We ran r2SCAN on Ta4VMn5(101) surface (#123) (8.8 Å film) and found that its surface energy is 3.75 J/m2.
When the (10-10) surface of CoPt2 (P-62m) (18.9 Å film) is calculated with MACE-MPA-0 (machine-learned potential), the surface energy is 1.88 J/m2.